First-principles data

Mo(321) with adsorbed CH<sub>4</sub> / rev-vdW-DF2 / longest C-H bond length within the adsorbate: 1.11 Å
CH<sub>3</sub>CHCH<sub>2</sub> on Al-terminated γ-TiAl(110) / rev-vdW-DF2 / longest C-H bond length within the adsorbate: 1.10 Å / longest C-C bond length within the adsorbate: 1.49 Å
Ir(111) with adsorbed C<sub>2</sub>H<sub>6</sub> / rev-vdW-DF2 / longest C-H bond length within the adsorbate: 1.12 Å / C-C bond length within the adsorbate: 1.52 Å